We ran r²SCAN+U on PbWF5 (C2/c) and found that its energy of formation is -2.50 eV/atom.
We ran r²SCAN+rVV10 on antimony sulfobromide (No. 62) and found that its energy above hull is 0.0 meV/atom, its cohesive energy is 2.97 eV/atom, its density is 4.83 g/cm³ and its formation energy with spin-orbit coupling is -0.507 eV/atom. As measured, it has a density of 4.94 g/cm³ (298 K, X-ray).
We ran r2SCAN on Ba3SrMg2 (No. 123) and found that its electrons per atom (filled shells, Ba 5p) is 6.0 and its band centre from the Fermi level (filled shells, Ba 5p) is -14.38 eV.
When RbAgPdCl6 (No. 149) is calculated with r2SCAN, the r2SCAN gap without the coupling is 0.74 eV.